formula	symmetry	system	functional	remark	result
As1 Ca1 Cd1 H1	P6₃mc	uniaxial strain ε = +1.5% along [11-20]	GAM	doubtful	ε∞ (isotropic average) 9.333; long-wavelength index of refraction (isotropic average) 3.055
Mg2 Pb3 S4 Se1	R3m	-	hybrid DFT (HSE06)	without LO-TO splitting	maximum zone-center phonon frequency (no LO-TO splitting) 340 1/cm